DFT results

At the SevenNet-l3i5 (machine-learned potential) level, orthorhombic Sn$_2$OFBr (space group Cmme, no. 67) (+5.4% shear strain between [010] and [001]) shows an energy relative to the unstrained cell of -0.428 meV/atom and a shear stress of 0.351 GPa. At the SOGGA11 level, Cd3ZnO4 (space group Pm) (+5.4% shear strain between [001] and [010]) shows an energy relative to the unstrained cell of 2.116 meV/atom and a shear stress of 0.784 GPa.